Calculated properties

CoRh3Sb4P4 (P1)
functional: r²SCAN
volumetric mass density: 7.547 g/cc
mean distance to the closest neighbouring atom: 2.383 Å
lattice parameter a: 6.137 Å
unit-cell parameter b: 6.188 Å
unit-cell edge length c: 6.200 Å
mean distance d_avg of the 4 nearest atoms from the Sb site: 2.621 Å

TaWIr3Co3 (Amm2), at 5 GPa
functional: r²SCAN
net magnetic moment μ: 0.34 Bohr magnetons per atom

Zn₃AsCl₃ (Pm)
functional: r²SCAN
electron effective mass: 0.26 m₀

BiSbO4 (Cmmm)
functional: LDA
remark: doubtful: it includes the strain energy of another functional's geometry
formation energy per atom: -1.56 eV atom⁻¹